DFT results

Within r2SCAN+D3(BJ), monoclinic InTlCl6 (space group C2) ((001) biaxial strain, ε = -2.4%) (remark: doubtful) is found to have a hole effective mass (harmonic mean over directions) of 2.081 mₑ.
Within HISS+SOC, XeF3 (space group P21/c) (remark: doubtful) is found to have a hole effective mass (harmonic mean over directions) of 7.610 mₑ.
tetragonal GdYbLi2F8 (space group I-4) was studied in DFT-r2SCAN (remark: doubtful), where its hole effective mass (harmonic mean over directions) equals 6.916 mₑ.
Within DFT-PBEsol, monoclinic GaAgSe2O8 (space group C2/m) (under uniaxial strain of +3.6% in the [001] direction) (remark: doubtful: two programs disagree under PBEsol) is found to have a hole effective mass (harmonic mean over directions) of 3.370 mₑ.
Within r2SCAN+D3(BJ), rhombohedral CO2 (space group R-3c) (under an applied pressure of 2 GPa) (remark: doubtful) is found to have a hole effective mass (harmonic mean over directions) of 3.896 mₑ.
triclinic C4H12I4N2 (space group P-1) (under an applied pressure of 3 GPa) was studied in r2SCAN+D3(BJ), where its hole effective mass (harmonic mean over directions) equals 1.190 mₑ.
Within PBEsol+D3, InGaZnO4 (space group R3m) (+1.5% biaxial strain in the (10-10) plane) is found to have a hole effective mass (harmonic mean over directions) of 1.081 mₑ.
monoclinic Bi3SbV4O16 (space group P2) ((100) plane strained biaxially by +1.6%, remaining dimensions unchanged) was studied in DFT-PBEsol (remark: doubtful), where its hole effective mass (harmonic mean over directions) equals 1.313 mₑ.